First-principles data

Compound & Case & Method & Remark & Result \\
\hline
non-crystalline In–Ga–Zn oxide with [In]:[Ga]:[Zn] = 10:1:1 & In atom (bonded to 6 O; 2.82 Å from the defect) at interstitial H (charge -1; as a hydroxyl; nearest metals In at 2.6 Å, In at 2.6 Å, In at 2.8 Å, In at 2.9 Å and Zn at 2.9 Å) & r2SCAN meta-GGA & not checked against measurements; a learned potential made the glass; metals trap two of the electrons, and in HSE06 such forms are almost never as stable as charge +1; includes a lasting rearrangement of the glass; without the cell's charged background, about 0.2 eV higher per unit of positive charge; with the core hole its sign may differ & initial-state In 1s core-level shift (CLS) from the mean In binding energy in the defect-free film 0.23 eV; initial-state indium 1s core-electron binding energy minus that of the same atom without the defect 0.14 eV \\
amorphous In-Ga-Zn oxide (In:Ga:Zn = 3:2:1) & In atom (bonded to 5 O; to 6 O without the defect; 2.43 Å from the defect) at an O vacancy holding one H (charge -1; as H on metal; the missing O was bonded to 2 In, 1 Ga and 1 Zn; nearest metals Ga at 1.9 Å, Zn at 2.1 Å, In at 2.2 Å, In at 2.4 Å and In at 3.6 Å) & r2SCAN meta-GGA & not checked against measurements; a learned potential made the glass; it may ionize in a larger cell; metals trap two of the electrons, and in HSE06 such forms are almost never as stable as charge +1; without the cell's charged background, about 0.2 eV higher per unit of positive charge; with the core hole its sign may differ & initial-state In 1s core-level shift (CLS) from the mean In binding energy in the defect-free film -0.25 eV; initial-state indium 1s core-electron binding energy minus that of the same atom without the defect 0.13 eV \\
In-Ga-O in the amorphous phase (In:Ga at. ratio 3:1) & In atom (neighbours O at 2.12, 2.12, 2.14, 2.14 and 2.18 Å; nearest metal Ga at 3.27 Å; 2.84 Å from the defect) at interstitial H (charge +1; as a hydroxyl; nearest metals In at 2.4 Å, In at 2.6 Å, Ga at 2.8 Å, In at 2.8 Å and In at 3.0 Å) & r2SCAN meta-GGA & not checked against measurements; a learned potential made the glass; includes a lasting rearrangement of the glass; without the cell's charged background, about 0.2 eV higher per unit of positive charge; with the core hole its sign may differ & initial-state In 1s core-level shift (CLS) from the mean In binding energy in the defect-free film -0.02 eV; initial-state indium 1s core-electron binding energy minus that of the same atom without the defect 0.39 eV \\
In-Zn-O in the amorphous phase (In:Zn at. ratio 1:3) & In atom (bonded to 4 O; to 5 O without the defect; 2.39 Å from the defect) at an O vacancy (charge +2; the missing O was bonded to 1 In and 3 Zn; nearest metals Zn at 2.4 Å, In at 2.4 Å, Zn at 2.5 Å, Zn at 2.7 Å and Zn at 2.9 Å) & r2SCAN meta-GGA & not checked against measurements; a learned potential made the glass; without the cell's charged background, about 0.2 eV higher per unit of positive charge; with the core hole its sign may differ & initial-state In 1s core-level shift (CLS) from the mean In binding energy in the defect-free film 0.38 eV; initial-state indium 1s core-electron binding energy minus that of the same atom without the defect 0.71 eV \\
amorphous In-Ga-Zn oxide (In:Ga:Zn = 5:1:6) & In atom (bonded to 5 O; 3.31 Å from the defect) at interstitial H (charge +1; as a hydroxyl; nearest metals Ga at 2.6 Å, In at 2.7 Å, In at 2.8 Å, In at 2.9 Å and Zn at 3.3 Å) & r2SCAN meta-GGA & not checked against measurements; a learned potential made the glass; without the cell's charged background, about 0.2 eV higher per unit of positive charge; with the core hole its sign may differ & initial-state In 1s core-level shift (CLS) from the mean In binding energy in the defect-free film -0.17 eV; initial-state indium 1s core-electron binding energy minus that of the same atom without the defect 0.14 eV \\
non-crystalline In–Ga–Zn oxide with [In]:[Ga]:[Zn] = 1:4:1 & In atom (bonded to 6 O; 3.61 Å from the defect) at interstitial H (charge -1; as H on metal; nearest metals Ga at 1.7 Å, Zn at 1.9 Å, Zn at 2.6 Å, Ga at 3.1 Å and Ga at 3.3 Å) & r2SCAN meta-GGA & not checked against measurements; a learned potential made the glass; usually not the lowest form at this charge; without the cell's charged background, about 0.2 eV higher per unit of positive charge; with the core hole its sign may differ & initial-state In 1s core-level shift (CLS) from the mean In binding energy in the defect-free film 0.45 eV; initial-state indium 1s core-electron binding energy minus that of the same atom without the defect 0.02 eV \\
amorphous In-Zn oxide (In:Zn = 5:1) & In atom (bonded to 5 O; 2.95 Å from the defect) at an O vacancy holding two H (charge 0; as two H on metals; the missing O was bonded to 2 In and 1 Zn; nearest metals Zn at 1.9 Å, In at 2.2 Å, In at 2.4 Å, Zn at 3.2 Å and In at 3.4 Å) & r2SCAN meta-GGA & not checked against measurements; a learned potential made the glass; the structure isn't a minimum in HSE06; with the core hole its sign may differ & initial-state In 1s core-level shift (CLS) from the mean In binding energy in the defect-free film -0.06 eV; initial-state indium 1s core-electron binding energy minus that of the same atom without the defect 0.02 eV \\
non-crystalline In–Ga–Zn oxide with [In]:[Ga]:[Zn] = 3:1:2 & In atom (with a share of the trapped electrons; neighbours O at 2.16, 2.21, 2.25 and 2.43 Å; nearest metal Ga at 2.73 Å; 2.66 Å from the defect) at interstitial H (charge -1; as a hydroxyl; nearest metals Ga at 2.6 Å, In at 2.7 Å, In at 2.7 Å, Zn at 2.8 Å and Zn at 2.8 Å) & r2SCAN meta-GGA & not checked against measurements; a learned potential made the glass; metals trap two of the electrons, and in HSE06 such forms are almost never as stable as charge +1; includes a lasting rearrangement of the glass; without the cell's charged background, about 0.2 eV higher per unit of positive charge; with the core hole its sign may differ & initial-state In 1s core-level shift (CLS) from the mean In binding energy in the defect-free film 0.53 eV; initial-state indium 1s core-electron binding energy minus that of the same atom without the defect 0.28 eV \\
In-Zn-O in the amorphous phase (In:Zn at. ratio 2:1) & In atom (neighbours O at 2.09, 2.09, 2.18, 2.19, 2.27 and 2.55 Å; nearest metal In at 3.28 Å), defect-free, quenched sample 7 & r2SCAN meta-GGA & not checked against measurements; a learned potential made the glass & initial-state In 1s core-level shift (CLS) from the mean In binding energy in the defect-free film -0.06 eV \\
amorphous In2O3 & In atom (bonded to 6 O; 2.97 Å from the defect) at an O vacancy (charge +2; the missing O was bonded to 3 In; nearest metals In at 2.2 Å, In at 2.4 Å, In at 2.6 Å, In at 3.0 Å and In at 3.4 Å) & r2SCAN meta-GGA & not checked against measurements; a learned potential made the glass; without the cell's charged background, about 0.2 eV higher per unit of positive charge; with the core hole its sign may differ & initial-state In 1s core-level shift (CLS) from the mean In binding energy in the defect-free film -0.26 eV; initial-state indium 1s core-electron binding energy minus that of the same atom without the defect -0.09 eV \\
amorphous In-Ga-Zn oxide (In:Ga:Zn = 1:3:6) & In atom (bonded to 5 O; 3.35 Å from the defect) at interstitial H (charge -1; as H on metal; nearest metals Zn at 1.6 Å, Zn at 1.8 Å, Zn at 2.6 Å, Ga at 2.9 Å and Ga at 3.4 Å) & r2SCAN meta-GGA & not checked against measurements; a learned potential made the glass; usually not the lowest form at this charge; includes a lasting rearrangement of the glass; without the cell's charged background, about 0.2 eV higher per unit of positive charge; with the core hole its sign may differ & initial-state In 1s core-level shift (CLS) from the mean In binding energy in the defect-free film 0.21 eV; initial-state indium 1s core-electron binding energy minus that of the same atom without the defect 0.00 eV \\
non-crystalline In–Ga–Zn oxide with [In]:[Ga]:[Zn] = 2:1:3 & In atom (bonded to 6 O; 2.76 Å from the defect) at an O vacancy (charge +2; the missing O was bonded to 2 In and 1 Zn; nearest metals Zn at 2.1 Å, In at 2.4 Å, In at 2.8 Å, Zn at 3.1 Å and Zn at 3.1 Å) & r2SCAN meta-GGA & not checked against measurements; a learned potential made the glass; includes a lasting rearrangement of the glass; without the cell's charged background, about 0.2 eV higher per unit of positive charge; with the core hole its sign may differ & initial-state In 1s core-level shift (CLS) from the mean In binding energy in the defect-free film 0.39 eV; initial-state indium 1s core-electron binding energy minus that of the same atom without the defect 0.31 eV \\